DFT results

Task: estimate the rev-vdW-DF2 result for BiSbSe2Te (P3m1) (on the lattice of InSbSe2Te).
Answer: elastic constant C33 79.41 GPa, elastic constant C44 19.58 GPa and Poisson's ratio (Hill average) 0.328

Q: What does HSE06 give for CmCl3 (P63/m) (+3.6% shear strain between [11-20] and [1-100])?
A: The net magnetic moment is 1.75 μB per atom.